formula	system	theory	remark	quadrupole coupling C_Q of ⁶⁷Zn [MHz]	field-gradient asymmetry η
amorphous InGaZnO4 of low density (4.75 g/cm³)	Zn atom (bonded to 4 O; 3.94 Å from the defect) at interstitial H (charge -1; as a hydroxyl; nearest metals Ga at 2.4 Å, Zn at 2.6 Å, In at 2.6 Å, Ga at 3.0 Å and Ga at 3.1 Å)	r²SCAN	such values missed their lab check; a learned potential made the glass; metals trap two of the electrons, and in HSE06 such forms are almost never as stable as charge +1; includes a lasting rearrangement of the glass	23.1	0.50